Formula  System  Method  Remark  Result
AlN  K at the Al position (K_Al), charge +1, spin 3/2, about C3v symmetry, nucleus: Al with 4 N at 1.88 to 1.90 Å, 3.25 Å from the atom with the most spin, mean of 3 alike  HSE06 hybrid DFT  a state with opposed spins is lower; the ground state is unsure  aluminum-27 nuclear quadrupole coupling eQV_zz/h 1.80 MHz; EFG asymmetry parameter η 0.42; Voronoi spin population of the atom -0.001 electrons
alpha-Al2O3  Rh interstitial (Rh_i), charge +1, spin 1, about S6 symmetry, nucleus: Al with 6 O at 1.83 to 2.06 Å, 2.84 Å from the atom with the most spin, mean of 6 alike  DD-PBE0 on HSE06 geometries  -  aluminum-27 nuclear quadrupole coupling eQV_zz/h 2.08 MHz; Voronoi spin population of the atom -0.003 electrons